Computed values

LaCu₄In₂ (I4/mmm)
functional: DFT-r2SCAN
density ρ: 8.303 g/cm³
mean nearest-neighbour (NN) spacing: 2.612 Å
lattice constant a: 6.658 Å
lattice parameter c: 5.619 Å
avg. NN distance at the Cu site (9 neighbors): 2.809 Å

GaAl₃As₃Bi (R3m)
functional: DFT-r2SCAN
density ρ: 4.862 g/cm³
mean nearest-neighbour (NN) spacing: 2.510 Å
lattice constant a: 8.270 Å
lattice parameter c: 10.11 Å
avg. NN distance at the Bi site (4 neighbors): 2.649 Å

In₃Ti₃AlAs₇ (R3m)
functional: DFT-PBEsol
density ρ: 5.166 g/cm³
mean nearest-neighbour (NN) spacing: 2.535 Å
lattice constant a: 4.223 Å
lattice parameter c: 64.90 Å
avg. NN distance at the Ti site (4 neighbors): 2.511 Å

Fe₅Pb (P3̄m1)
functional: DFT-r2SCAN
density ρ: 9.733 g/cm³
mean nearest-neighbour (NN) spacing: 2.470 Å
lattice constant a: 4.208 Å
lattice parameter c: 5.413 Å
avg. NN distance at the Pb site (14 neighbors): 2.851 Å

Cu3PS4 (P-43m)
functional: DFT-r2SCAN
density ρ: 4.230 g/cm³
mean nearest-neighbour (NN) spacing: 2.171 Å
lattice constant a: 5.159 Å
avg. NN distance at the S site (4 neighbors): 2.236 Å

TiCu2Al (Fm-3m), +2% biaxial strain in the (110) plane
functional: DFT-r2SCAN
density ρ: 6.109 g/cm³
mean nearest-neighbour (NN) spacing: 2.580 Å
shortest Cu–X distance (X in the first shell): 2.575 Å
largest Cu–ligand distance in the first coordination shell: 2.651 Å
strain perpendicular to the (110) plane: -1.334 %

Mg2Zn2Se3S (Pc)
functional: DFT-r2SCAN
density ρ: 3.939 g/cm³
mean nearest-neighbour (NN) spacing: 2.415 Å
lattice constant a: 6.601 Å
b: 7.045 Å
lattice parameter c: 10.46 Å
β angle of the conventional unit cell: 129.0 deg

AgInSn (R3̄m)
functional: DFT-r2SCAN
density ρ: 7.676 g/cm³
mean nearest-neighbour (NN) spacing: 2.855 Å
lattice constant a: 4.543 Å
lattice parameter c: 24.79 Å
avg. NN distance at the In site (11 neighbors): 3.242 Å

CsNa₂LaI₆ (R3)
functional: DFT-r2SCAN
density ρ: 3.918 g/cm³
mean nearest-neighbour (NN) spacing: 3.256 Å
lattice constant a: 8.336 Å
lattice parameter c: 22.80 Å
avg. NN distance at the Cs site (6 neighbors): 3.882 Å

V₂Ag₃ (I4/mmm)
functional: DFT-r2SCAN
density ρ: 9.081 g/cm³
mean nearest-neighbour (NN) spacing: 2.690 Å
lattice constant a: 2.690 Å
lattice parameter c: 21.51 Å
avg. NN distance at the Ag site (12 neighbors): 2.822 Å

In₄Pd₄BiSb₃ (P4̄3m)
functional: DFT-r2SCAN
density ρ: 8.758 g/cm³
mean nearest-neighbour (NN) spacing: 2.799 Å
lattice constant a: 6.516 Å
avg. NN distance at the Pd site (8 neighbors): 2.822 Å

MgLi2SiSe4 (Pmn21)
functional: DFT-r2SCAN
density ρ: 3.358 g/cm³
mean nearest-neighbour (NN) spacing: 2.370 Å
lattice constant a: 7.968 Å
b: 7.172 Å
lattice parameter c: 6.614 Å
avg. NN distance at the Li site (4 neighbors): 2.543 Å

ordered Hf₀.₂Ti₀.₈S₂ (C2/m)
functional: r2SCAN+rVV10
density ρ: 3.833 g/cm³
mean nearest-neighbour (NN) spacing: 2.425 Å
lattice constant a: 21.31 Å
b: 3.466 Å
lattice parameter c: 8.323 Å
β angle of the conventional unit cell: 103.3 deg

Ta₂W₄Ru (R3̄m)
functional: DFT-r2SCAN
density ρ: 17.64 g/cm³
mean nearest-neighbour (NN) spacing: 2.741 Å
lattice constant a: 4.493 Å
lattice parameter c: 19.36 Å
avg. NN distance at the Ru site (8 neighbors): 2.755 Å

AlZr₆Sn (P6̄m2)
functional: DFT-PBEsol
density ρ: 6.856 g/cm³
mean nearest-neighbour (NN) spacing: 3.048 Å
lattice constant a: 6.170 Å
lattice parameter c: 5.092 Å
avg. NN distance at the Al site (12 neighbors): 3.086 Å

WVC₂ (Pmm2)
functional: DFT-r2SCAN
density ρ: 10.91 g/cm³
mean nearest-neighbour (NN) spacing: 2.148 Å
lattice constant a: 2.761 Å
b: 2.870 Å
lattice parameter c: 4.968 Å
avg. NN distance at the V site (6 neighbors): 2.143 Å

YAl₂ScO₆ (P1)
functional: DFT-PBEsol
density ρ: 4.252 g/cm³
mean nearest-neighbour (NN) spacing: 1.917 Å
lattice constant a: 5.877 Å
b: 6.022 Å
lattice parameter c: 6.280 Å
avg. NN distance at the Al site (6 neighbors): 2.033 Å

Pb₄SSeTe₂ (R3m)
functional: DFT-r2SCAN
density ρ: 7.090 g/cm³
mean nearest-neighbour (NN) spacing: 2.882 Å
lattice constant a: 5.361 Å
lattice parameter c: 33.73 Å
avg. NN distance at the Pb site (4 neighbors): 3.043 Å

TiPtGe (P6̄m2)
functional: DFT-r2SCAN
density ρ: 11.38 g/cm³
mean nearest-neighbour (NN) spacing: 2.613 Å
lattice constant a: 4.304 Å
lattice parameter c: 2.871 Å
avg. NN distance at the Pt site (3 neighbors): 2.485 Å

CsCu3S2 (C2/m)
functional: DFT-HSE06
density ρ: 5.309 g/cm³
mean nearest-neighbour (NN) spacing: 2.487 Å
lattice constant a: 14.90 Å
b: 3.980 Å
lattice parameter c: 8.765 Å
β angle of the conventional unit cell: 111.1 deg

LaPtGe₂Si (I4mm)
functional: DFT-r2SCAN
density ρ: 8.603 g/cm³
mean nearest-neighbour (NN) spacing: 2.600 Å
lattice constant a: 4.486 Å
lattice parameter c: 9.732 Å
avg. NN distance at the Pt site (5 neighbors): 2.488 Å

CoZn (Pm3̄m)
functional: DFT-r2SCAN
density ρ: 8.864 g/cm³
mean nearest-neighbour (NN) spacing: 2.473 Å
lattice constant a: 2.856 Å
avg. NN distance at the Zn site (8 neighbors): 2.473 Å

PtPdTl (C2/m)
functional: DFT-r2SCAN
density ρ: 16.08 g/cm³
mean nearest-neighbour (NN) spacing: 2.812 Å
lattice constant a: 8.941 Å
b: 4.185 Å
lattice parameter c: 5.748 Å
β angle of the conventional unit cell: 103.7 deg

Ni₂SiO₄ (Fd3̄m), +0.8% biaxial strain in the (110) plane
functional: DFT-HSE06
density ρ: 5.290 g/cm³
mean nearest-neighbour (NN) spacing: 1.775 Å
shortest Si–X distance (X in the first shell): 1.658 Å
largest Si–ligand distance in the first coordination shell: 1.659 Å
strain perpendicular to the (110) plane: -0.637 %
experiment: unstrained Ni2SiO4 (spinel, Fd-3m): density = 5.346 g/cm³ (from X-ray cell)